Calculated properties

Within r2SCAN+rVV10//rev-vdW-DF2, Ru(tmm)(CO)2 adsorbed on Al-terminated RuAl(100) (tmm: trimethylenemethane) (remark: the same calculation in rev-vdW-DF2 missed its lab check; a bond is so stretched that an adsorbate may be little more than its pieces) is found to have an E<sub>f</sub> (vs. Ru(s), CH<sub>4</sub>(g), H<sub>2</sub>O(g), H<sub>2</sub>(g)) of 6.40 eV. Within rev-vdW-DF2, O adatom on the Rh(211) surface with an initial O areal density of 16.9 nm⁻² (1.07 nm² of surface per periodic cell) (remark: this method missed its lab check on clean surfaces; the surface itself rearranges; an adsorbed state may be short-lived; the layer has a lower arrangement that the search missed; may include a further rebuilding of the surface; the layer is metastable) is found to have a formation energy w.r.t. H<sub>2</sub>O(g) + H<sub>2</sub>(g) of 1.44 eV and a ΔE<sub>ads</sub> relative to the clean surface (positive = weaker adsorption) of 1.34 eV. N on O's site in amorphous In-Ga-Zn oxide (In:Ga:Zn = 2:1:2) (at an O site originally bonded to Zn at 1.96 Å, In at 2.10 Å, In at 2.18 Å, In at 2.33 Å, Fermi level at the conduction band minimum, against ½N2 and ½O2) was studied in HSE06 hybrid DFT (remark: a learned potential made the glass; not checked against measurements, and a related check on crystals missed; one site in one model; may include the glass's own relaxation), where its formation energy in charge state -1 equals 4.23 eV. Pt(PF<sub>3</sub>)<sub>3</sub> adsorbate on PtSi(011) with Si termination, indexed with axes b < a < c was studied in RPBE//rev-vdW-DF2 (remark: the same calculation in rev-vdW-DF2 missed its lab check), where its E<sub>f</sub> (vs. Pt(s), HF(g), PH<sub>3</sub>(g), H<sub>2</sub>(g)) equals -4.39 eV. Within DD-PBE0, N on O's site in amorphous InGaZnO4 (at an O site originally bonded to Ga at 1.89 Å, Ga at 1.89 Å, In at 2.20 Å, Fermi level at the conduction band minimum, against ½N2 and ½O2) (remark: a learned potential made the glass; not checked against measurements, and a related check on crystals missed; one site in one model) is found to have a formation energy in charge state +1 of 5.60 eV and a formation energy in charge state -1 of 3.46 eV. Within RPBE//rev-vdW-DF2, the CHCHCH adsorbate on the Al/Ni-terminated NiAl(110) facet (remark: the same calculation in rev-vdW-DF2 missed its lab check) is found to have a formation energy w.r.t. CH<sub>4</sub>(g) + H<sub>2</sub>(g) of 4.88 eV. Within rev-vdW-DF2, Ti(NH3)Br3 adsorbed on N/Ti-terminated TiN(100) (remark: this method missed its lab check) is found to have an E<sub>f</sub> (vs. Ti(s), HBr(g), NH<sub>3</sub>(g), H<sub>2</sub>(g)) of -7.24 eV. Within optB88-vdW//rev-vdW-DF2, PF adsorbed on Ni-terminated δ-Ni<sub>2</sub>Si(100) (axes b < a < c) (remark: the same calculation in rev-vdW-DF2 missed its lab check) is found to have a formation energy referenced to gas-phase HF, PH<sub>3</sub> and H<sub>2</sub> of -1.58 eV. Within r2SCAN+rVV10//rev-vdW-DF2, BN(ads) on Mo(110) (remark: the same calculation in rev-vdW-DF2 missed its lab check) is found to have a formation energy referenced to gas-phase BH<sub>3</sub>, NH<sub>3</sub> and H<sub>2</sub> of -2.43 eV. Within optB88-vdW//rev-vdW-DF2, SiHI adsorbed on Si-terminated ZrSi2(021) (axes c < a < b) (remark: the same calculation in rev-vdW-DF2 missed its lab check) is found to have a formation energy referenced to gas-phase SiH<sub>4</sub>, HI and H<sub>2</sub> of -1.66 eV. an O vacancy near the interface of SiO<sub>2</sub> on Si<sub>3</sub>N<sub>4</sub> (at a depth of 4.0 Å in amorphous SiO<sub>2</sub> from interface 1, 2-fold coordinated by Si, E<sub>F</sub> = E<sub>VBM</sub> of a-Si<sub>3</sub>N<sub>4</sub>, relative to molecular O<sub>2</sub>) was studied in HSE06 hybrid DFT (remark: one site in one model; not checked against measurements), where its defect formation energy in charge state 0 equals 4.74 eV. Within DD-PBE0, interstitial N<sub>2</sub> in amorphous Ga-Zn-O (Ga:Zn = 1:5) (E<sub>F</sub> = E<sub>C</sub>, N<sub>2</sub> gas reference, site bordering a void, molecular N<sub>2</sub> for q = 0, one N without metal bonds, the other with N–Zn bond length 2.37 Å) (remark: a learned potential made the glass; not checked against measurements; without dispersion; one site in one model) is found to have a formation energy in charge state 0 of 1.67 eV. Within HISS, interstitial H near the interface of SiO2 on Si0.5Ge0.5(001) strained to Si (0.4 Å into the amorphous SiO2 from interface 1, bonded to 1 Si at charge +1, bonded to 1 Si at charge -1, Fermi level at the VBM of Si0.5Ge0.5, against H2 molecules) (remark: one site in one model; includes a wider rearrangement of the stack; not checked against measurements) is found to have a defect formation energy in charge state -1 of 1.31 eV. Within HISS, a-InGaZnO (In:Ga:Zn = 2:2:1) with one O atom replaced by Cl (O site, d(O–Ga) = 1.83, 1.87 Å and d(O–In) = 2.19 Å in the pristine structure, E<sub>F</sub> = E<sub>CBM</sub>, chemical potentials from ½Cl<sub>2</sub> and ½O<sub>2</sub>) (remark: a learned potential made the glass; not checked against measurements; one site in one model) is found to have a formation energy in charge state +1 of 3.62 eV and a formation energy in charge state -1 of 3.59 eV. Within DD-PBE0, nitrogen incorporated in place of oxygen in the amorphous Ga<sub>2</sub>O<sub>3</sub> network (O site originally coordinated by three Ga at 1.79, 1.86 and 1.98 Å, Fermi level at the CBM, relative to ½N<sub>2</sub> and ½O<sub>2</sub>) (remark: a learned potential made the glass; not checked against measurements, and a related check on crystals missed; one site in one model) is found to have a formation energy in charge state +1 of 7.55 eV and a formation energy in charge state -1 of 2.80 eV. Mo(cyclo[CCHCHCHCHCH])(C6H6) adsorbed on Si-terminated Mo3Si(110) was studied in rev-vdW-DF2 (remark: this method missed its lab check), where its energy of formation from Mo(s), CH<sub>4</sub>(g) and H<sub>2</sub>(g) equals 11.91 eV.